Simulation summary

At the DFT-PBEsol level, monoclinic HfZrTiNi3Sn3 in Cm (remark: doubtful: it includes the strain energy of another functional's geometry) shows a mixing energy relative to HfZr2Ni3Sn3 and HfTi2Ni3Sn3 in the Imm2 structure of 5.923 meV atom⁻¹.